ordered ZnSe$_{0.5}$Te$_{0.5}$ [P3m1] was studied in GGA-PBE, where its theoretical bandgap energy equals 0.43 eV. In experiments on ZnSe0.5Te0.5 (alloy, F-43m), the band gap is 2.3 eV.
Within revTPSS, marcasite-type FeSe$_{2}$ [Pnnm] is found to have a theoretical bandgap energy of 0.55 eV. In experiments on it, the band gap is 0.9 eV.
Within HSE06@PBE, KMgSb [P4/nmm] (-4.5% equibiaxial strain in (110)) is found to have a theoretical bandgap energy of 1.82 eV.
ScIn3O6 [R3] (+1.6% biaxial strain in the (0001) plane) was studied in PW91, where its theoretical bandgap energy equals 1.89 eV.